Computed values

- CsHf2N3 (P-3m1, trigonal): GGA-PBEsol min. optical phonon freq. at Γ (imag. as negative) 48.39 cm-1, average ε_∞ 8.047, isotropic average of the lattice thermal conductivity tensor at 300 K 9.606 W m⁻¹ K⁻¹, lattice thermal conductivity κ_⊥ (normal to c) at 300 K 12.21 W m⁻¹ K⁻¹, κ_L along the c axis at 300 K 4.401 W m⁻¹ K⁻¹, directionally averaged lattice thermal conductivity at 300 K without isotope scattering 9.640 W m⁻¹ K⁻¹
- W2TaB2 (P4/mbm, tetragonal): GGA-PBEsol (remark: without LO-TO splitting) highest-frequency Γ mode without LO–TO splitting 592 cm-1